{"formula": "vitreous GeSe", "case": "reaction Ge-Se + HF → Ge-F + H-Se of one molecule with one Ge-Se bond, mean value for 3 representative bonds", "xc": "r2SCAN on r2SCAN+rVV10 geometries", "remark": "the same calculation in r2SCAN+rVV10 missed its lab check on reaction energies; a learned potential made the glass; many such bonds gave no path; at some sites the attacked bond doesn't fully break", "energy of reaction from the separated gas molecule and glass, negative when energetically favored [eV]": 0.72}
{"formula": "first intermediate in the cleavage of the Ge–O bond of the GeO2 cluster model Ge(OH)3-OGe(OH)3 by H3PO4 in aqueous solution", "case": "1 further explicit water, etchant at 1 mol/L, associative path; at this point: adduct", "xc": "B3LYP-D4/C-PCM", "distance between the central Ge and the leaving O [Å]": 1.804}
{"formula": "trigonal Al3Ni2", "sg": "P-3m1", "case": "freestanding NW (wire axis ∥ [2-1-10], D = 0.85 nm), 17-atom Al10Ni7 repeat unit", "xc": "RPBE on rescaled r2SCAN geometries", "N(E_F) [states/(eV atom)]": 0.700}
{"formula": "a 6-atom Zn cluster on monolayer 1T-PtSe2", "case": "unreacted with the surface", "xc": "rev-vdW-DF2", "remark": "the same calculation in r2SCAN+rVV10 missed its lab check; a larger cell may hold a lower, longer shape; the flat form isn't level", "total energy difference, heaped or upright configuration minus flat-lying configuration [eV]": -0.01}
{"formula": "cleavage of the SiHF-Si backbond by NH2O⁻ in water on an edge of the H-capped Si10 cage model of Si(100)", "case": "explicit solvation by 3 further H2O, 1 mol dm⁻³ etchant, by an associative mechanism", "xc": "ωB97M-V/C-PCM//B3LYP-D4", "remark": "this method missed its lab check", "relative Gibbs energy of the pre-reactive complex (25 °C, separated reactants as zero) [kJ/mol]": 20.4, "free-energy difference at 25 °C (first intermediate, an adduct, minus separated reactants) [kJ/mol]": -50.0, "ΔG‡ of TS2 (Si–O bond making with H transfer, 25 °C) measured from the separated reactants [kJ/mol]": 2.6, "G(INT2, adduct) − G(separated reactants) at 25 °C [kJ/mol]": -25.4, "Gibbs free energy of TS3 relative to separated reactants (Si–Si cleavage, 25 °C) [kJ/mol]": -25.5, "Gibbs free energy of intermediate 3 (bond cleaved, new group on the central atom) relative to the separated reactants at 25 °C [kJ/mol]": -50.0}
{"formula": "clean GaN(10-10)", "case": "ordered monolayer of the sulfonic acid C10H5F17O3S (R-SO3H → RSO3* + H*, R = 1H,1H,2H,2H-perfluorodecyl, H* on a surface anion), surface density 2.03 molecules per nm², 1 in each cell", "xc": "BEEF-vdW on rev-vdW-DF2 geometries", "remark": "not checked against measurements", "SAM formation energy per molecule vs the unfunctionalized surface and gas-phase precursor (negative if exothermic) [eV]": -4.33}
{"formula": "the reaction SiH(CH3)3* → SiH(CH3)2* + CH3* on Ru(0001) precovered with 5.9 CH3 per nm²", "case": "1.02 nm² cell", "xc": "rev-vdW-DF2", "remark": "this method missed its lab check on clean surfaces' barriers; only an estimate, as no saddle converged; the clean surface's value is doubtful", "ΔE_a,app (covered − clean), with gas-phase reference states [eV]": -0.19}
{"formula": "HfSiO4", "sg": "I41/amd", "case": "La on Hf's site next to interstitial H, in its lowest form at each charge", "xc": "HSEsol", "remark": "not checked against measurements", "charge-state +2 relaxation volume, Fermi level pinned to the valence band edge [Å3]": 19.1, "relaxation volume for q = +2, E_F at the CBM [Å3]": 26.3}
{"formula": "beta-Ga2O3", "sg": "C2/m", "case": "Li replacing Ga neighboring F replacing O, charge +1, spin 1, on the Ga site with 4 O at a mean 1.84 Å and the O site with 3 Ga at a mean 1.91 Å, about Cs symmetry, nucleus: O with 3 Ga at 1.85 to 2.00 Å, 2.48 Å from the atom with the most spin, mean of 2 alike", "xc": "r2SCAN on HSE06 geometries", "remark": "in a test radical the isotropic part was over 25% off the all-electron value", "isotropic hyperfine interaction with the oxygen-17 nucleus [MHz]": -21.4, "anisotropic ¹⁷O hyperfine coupling constant b (A∥ = a + 2b) [MHz]": -14.8}
{"formula": "H/Si(110) (H-capped everywhere but the reacting site)", "case": "band of the Si-H stretch of SiH bonded to three Si (2 modes per cell) at the reacting site after the step SiH2Cl2(g) → SiH2Cl* + Cl* (at two bonded surface atoms (bare Si and bare Ge)), computational cell 1.3 nm² in area", "xc": "PBEsol", "remark": "not checked against measurements; the product may have lower forms", "I_IR per cell (E ⊥ surface) [km/mol]": 7.6}
{"formula": "amorphous In-Zn oxide (In:Zn = 2:1)", "case": "In atom (bonded to 6 O; 2.80 Å from the defect) at an O vacancy with one H 2.5 Å away (charge -1; as H on metal; the missing O was bonded to 4 In; the metals nearest to the vacant site are In at 1.6 Å, In at 1.9 Å, In at 2.4 Å, In at 2.6 Å and Zn at 3.6 Å)", "xc": "r²SCAN", "remark": "not checked against measurements; a learned potential made the glass; it may ionize in a larger cell; metals trap two of the electrons, and in HSE06 such forms are almost never as stable as charge +1; without the cell's charged background, about 0.2 eV higher per unit of positive charge; with the core hole its sign may differ", "initial-state In 1s core-level shift (CLS) from the mean In binding energy in the defect-free film [eV]": -0.28, "initial-state contribution to the In 1s binding energy shift, referenced to the same atom with no defect present [eV]": -0.07}
{"formula": "bare (111)-oriented iridium surface", "case": "C atom (in C5H4; bonded to 2 C, and to 2 Ir of the surface) of the adsorbed product of the step C5H5* → C5H4* + H* (earlier: Cp is adsorbed alone), adsorbed at a surface density of 0.98 × 10¹⁴ per cm²", "xc": "RPBE ΔSCF on r2SCAN+rVV10 geometries", "remark": "its lab check passed, but had no case like this; the product may have lower forms", "C 1s binding energy (referenced to the Fermi level, calibrated to one measured line) [eV]": 284.12}
{"formula": "wurtzite AlN with 12.5% Sr and 12.5% Hf on the cation sublattice", "case": "stress-free, Al36Sr6Hf6N48 SQS supercell, one configuration", "xc": "r2SCAN+rVV10", "average volume per cation [Å3]": 23.92, "c/a ratio": 1.578, "average internal cell parameter u, in units of c": 0.3859}
{"formula": "Ga on Al's site near the interface of Al2O3 on GaN(0001)", "case": "4.9 Å into the amorphous Al2O3 from interface 2, the N face, (000-1), of GaN against Al2O3, at a site bonded to 5 O, Fermi level at the VBM of GaN, against α-Ga and fcc Al", "xc": "HISS", "remark": "one site in one model; includes a wider rearrangement of the stack; a hybrid's energy for a metal is a doubtful reference; not checked against measurements", "defect formation energy in charge state -1 [eV]": 8.97}
{"formula": "elementary step SiH3CH3* → CH3* + SiH3* on Ru/Si-terminated RuSi(110) in the CsCl structure, precovered with 14.4 Si nm⁻²", "case": "slab area 0.97 × 10⁻¹⁴ cm² per cell", "xc": "rev-vdW-DF2", "remark": "not checked against measurements; the surface itself rearranges; the layer rearranges into a higher form than its reference, and a lower one may exist", "ΔE_r (each adsorbed species calculated separately) [eV]": -0.45}
{"formula": "a shorted capacitor of polar (Pca21) ZrO2 (001) between B-ended TiB2(0001) electrodes", "case": "8 cation planes thick, AlB2-type TiB2 strained to fit the film, abrupt single-domain model, polarization counted from cubic fluorite", "xc": "r2SCAN+rVV10", "remark": "not checked against measurements", "out-of-plane polarization at the film center normalized to the bulk value [%]": 116}
{"formula": "one Ne atom on free-standing graphene with a trivacancy", "case": "translocation transition state", "xc": "HSE06-D3(BJ) on r2SCAN+rVV10 geometries", "remark": "the spin state depends on the k-mesh", "total magnetic moment [Bohr magnetons]": 0.00, "largest counter-aligned local moment, magnitude within its PAW sphere [Bohr magnetons]": 0.14, "largest magnitude among the atomic moments, PAW sphere [Bohr magnetons]": 0.59}
{"formula": "hexagonal WC", "sg": "P-6m2", "case": "suspended (0001)-oriented film, 1.28 nm in thickness,, 9 atomic layers thick, W-terminated top and bottom, top side covered with 6.8 ordered Cl adatoms per nm²", "xc": "RPBE on rescaled r2SCAN geometries", "remark": "this method missed its lab check on elements' work functions", "average work function of the top and bottom surfaces [eV]": 4.11}
{"formula": "monoclinic HfO2", "sg": "P21/c", "case": "missing O atom neighboring Ca replacing Hf, 3-fold Hf-coordinated O site, mean distance 2.08 Å, total magnetic moment 0 μB for q = +2 and 1 μB for q = +1, metastable configuration for q = +1", "xc": "DD-r2SCAN", "remark": "one charge is never the lowest (negative U)", "double donor level (2+/+) above E_v [eV]": 4.30, "double donor level (2+/+) below E_c [eV]": 2.28}
{"formula": "the aqueous equilibrium [Zn(C3H4N2)2(H2O)4]²⁺ ⇌ [Zn(C3H4N2)2(OH)(H2O)2]⁺ + H2O + H⁺", "case": "ligand, in any protonation state: pyrazole", "xc": "ωB97M-V/SMD//B3LYP-D4 with no outer waters and a literature proton hydration energy", "remark": "this method missed its lab check; the method's mean absolute error on like measurements is 4.1 log units", "acidity constant pK_a at 25 °C": 6.7, "standard Gibbs free energy of reaction at 25 °C [kJ/mol]": 38.0}
{"formula": "SiF3I* → SiF3* + I* on the Si-terminated Mo5Si3(110) surface", "xc": "rev-vdW-DF2", "remark": "not checked against measurements", "ΔE_r (each adsorbed species calculated separately) [eV]": -1.86}
{"formula": "pristine GaAs(110)", "case": "surface Ga atom (bonded to 3 As, and to N of the adsorbate; 0.1 Å below the adsorbate-free surface's top heavy atom) beside the adsorbed product of the step NH3 → NH2* + H* (NH3 dissociates at a bond to H), adsorbed at a surface density of 0.74 × 10¹⁴ per cm²", "xc": "PBEsol ΔSCF on r2SCAN+rVV10 geometries", "remark": "its lab check passed, but had no case like this; its calibration, in a metal, may not carry over; the product may have lower forms", "binding energy E_b of the gallium 2p3/2 level with respect to the vacuum level of the surface without adsorbates (calibrated to one measured line) [eV]": 1121.40}
{"formula": "amorphous phase of In-Ga-Zn-O with 1:3:2 cation stoichiometry", "case": "Zn atom (bonded to 4 O; 2.43 Å from the defect) at interstitial H (charge -1; as a hydroxyl; nearest metals Zn at 2.4 Å, Ga at 2.4 Å, In at 2.7 Å, Zn at 2.8 Å and Zn at 2.8 Å)", "xc": "r²SCAN", "remark": "not checked against measurements; a learned potential made the glass; metals trap two of the electrons, and in HSE06 such forms are almost never as stable as charge +1; without the cell's charged background, about 0.2 eV higher per unit of positive charge; with the core hole its sign may differ", "initial-state Zn 1s core-level shift (CLS) from the mean Zn binding energy in the defect-free film [eV]": 0.31, "initial-state contribution to the Zn 1s binding energy shift, referenced to the same atom with no defect present [eV]": 0.12}
{"formula": "N on O's site near the interface of amorphous SiO2 on amorphous InGaZnO4", "case": "1.3 Å into the amorphous InGaZnO4 from interface 1, at a site bonded to 1 Ga + 2 In", "xc": "r²SCAN", "remark": "one site in one model; a metastable level in HSE06; the glass itself may hold the carrier; includes a wider rearrangement of the stack; a lower state of another sort isn't counted; not converged with the cell's size; an unsure charge correction; the same calculation in HSE06 missed its lab check", "E_t − E_v (+5/+4), a-InGaZnO4 [eV]": 0.92}
{"formula": "OH-terminated α-cristobalite SiO2(101) with 4.9 OH nm⁻² as single silanols", "case": "reaction O-Al(iBu)2* + H → O-Al(iBu)* + isobutane (ligand's removal by a hydrogen atom; following O-H* + Al(iBu)3 → O-Al(iBu)2* + isobutane; the grafted Al is bonded to one O and one OH of the surface), simulation box cross-sectional area: 1.63 nm2", "xc": "r2SCAN+rVV10", "ΔZPE‡ relative to the adsorbed pre-reaction complex [eV]": 0.12, "zero-point energy of the transition state relative to that of the isolated reactants [eV]": 0.13, "ZPE(separated products) − ZPE(separated reactants) [eV]": 0.30}
{"formula": "rhombohedral AlLaO3", "sg": "R-3c", "case": "Sr replacing La neighboring F replacing O, lowest-energy configuration for each charge state", "xc": "HSEsol", "remark": "rough, as the host's stress is far from linear; the supercell may bias an open shell's anisotropy; depends on the cell's size; not checked against measurements", "lowest principal value of the elastic dipole tensor for q = +1, E_F = E_VBM (positive = expansive) [eV]": -10.5, "middle principal elastic dipole moment at charge +1, Fermi level at VBM (sign convention: positive expands the crystal) [eV]": -0.2, "maximum eigenvalue of the elastic dipole tensor P_ij for q = +1 and E_F = E_VBM (positive = expansive) [eV]": 15.5}
{"formula": "a-InGaO (In:Ga = 1:2)", "case": "H atom (of a hydroxyl; nearest O at 1.000 and 1.59 Å; its O has Ga at 2.08 Å (which has 5 O), Ga at 2.13 Å (5 O), In at 2.20 Å (6 O)) at interstitial H (charge +1; as a hydroxyl; nearest metals In at 2.5 Å, In at 2.5 Å, In at 2.7 Å, Ga at 2.7 Å and Ga at 2.7 Å)", "xc": "LAK on r2SCAN geometries", "remark": "such values missed their lab check, which had only other elements; a learned potential made the glass", "²H quadrupole coupling constant C_Q [MHz]": 0.185, "quadrupole asymmetry parameter η": 0.06}
{"formula": "V_O with 2 added F near the a-La2O3/a-HfO2 interface", "case": "0.5 angstroms inside the HfO2 (amorphous) from interface 1", "xc": "HSE06", "remark": "one site in one model; the glass itself may hold the carrier; includes a wider rearrangement of the stack; involves a charge at which the stack's own anions bond to each other; its depth differs with its charge; this method missed its lab check", "E_t − E_v (+4/+3), a-La2O3 [eV]": 0.14}
{"formula": "gas-phase insertion Pt(CH3)3Cp + SiF2 → Pt(SiF2CH3)(CH3)2Cp", "xc": "transition-state theory with Eckart tunneling on ωB97M-V//ωB97X-D3(BJ)", "remark": "this method missed its lab check on rates; spin-contaminated; may be far slower at low pressure", "log₁₀[k_∞(100 °C)/(cm³ molec⁻¹ s⁻¹)]": -29.7, "log₁₀[k_∞(200 °C)/(cm³ molec⁻¹ s⁻¹)]": -26.5, "log₁₀[k_∞(300 °C)/(cm³ molec⁻¹ s⁻¹)]": -24.5, "log₁₀[k_∞(400 °C)/(cm³ molec⁻¹ s⁻¹)]": -23.0}
{"formula": "A-La2O3", "case": "Si replacing La, net magnetization 1 μB (q = 0), 0 μB (q = -1), metastable geometry for q = -1", "xc": "r²SCAN", "remark": "one charge is never the lowest (negative U); depends on the cell's size", "ΔQ in the one-dimensional configuration coordinate diagram (0/-1) [amu^½ Å]": 2.06, "largest single-atom relaxation between charge states 0 and -1 [Å]": 0.08}
{"formula": "hydroxylated anatase TiO2(001), with 4.7 terminal OH per nm²", "case": "C atom (in C9H24N3Ti; bonded to 3 H and C; one of 3 alike) of the adsorbed product of the step O-H* + Ti(NEtMe)4 → O-Ti(NEtMe)3* + HNEtMe, coverage 0.78 per nm²", "xc": "r2SCAN ΔSCF on r2SCAN+rVV10 geometries", "remark": "not checked against measurements; the real surface's full reconstruction is left out; the product may have lower forms", "core-level C 1s binding-energy shift (relative to C bonded to 3 H and C in gaseous Ti(NEtMe)4) [eV]": -0.19, "initial-state part of the C 1s shift (relative to C bonded to 3 H and C in gaseous Ti(NEtMe)4) [eV]": 0.62, "final-state (screening) part of the C 1s shift (relative to C bonded to 3 H and C in gaseous Ti(NEtMe)4) [eV]": -0.81}
{"formula": "gaseous SiH3SiH", "case": "name: silylsilylene", "xc": "binary-encounter-Bethe (BEB) theory on G0W0 levels//ωB97X-D3(BJ)", "remark": "not checked against measurements", "total ionisation cross section σ_ion for 70 eV electrons [Å²]": 9.30, "total ionisation cross section σ_ion for 100 eV electrons [Å²]": 8.42, "total ionisation cross section σ_ion for 200 eV electrons [Å²]": 6.02, "total ionisation cross section σ_ion for 500 eV electrons [Å²]": 3.26, "total ionisation cross section σ_ion for 1000 eV electrons [Å²]": 1.91}